Formula; Space group; Case; experiment; Functional; Result
Al₄NiPtRu₂; No. 99; -; -; MACE-MPA-0 (machine-learned potential); ΔEf -0.77 eV atom⁻¹
B5N3PAs; Imm2; -; -; DFT-PBEsol; calculated direct band gap 0.170 eV
CoPt3Ti3Al; C222; -; -; OFR2; density of states within about 0.2 eV of the Fermi energy 0.695 states/eV per atom
GaBN₂; No. 156; -; -; SCAN; average electron effective mass 0.35 mₑ
SnLa₄AsTe₂; No. 10; in the La₄GeAsTe₂ lattice; -; DFT-PBEsol; density of states within about 0.2 eV of the Fermi energy 0.371 states/eV per atom
GaAl₂InAs₂P₂; No. 8; -; -; DFT-r2SCAN; cell volume per atom 22.9 Å³ per atom
Co₂TaY₂; No. 71; -; -; SevenNet-0 (machine-learned potential); cell volume per atom 19.2 Å³ per atom
AlPO4; P6422; +2% biaxial strain in the (0001) plane, other dimensions held; unstrained AlPO4 (phase not stated): optical gap 8.1 eV; HSE06@PBE; calculated Eg 7.28 eV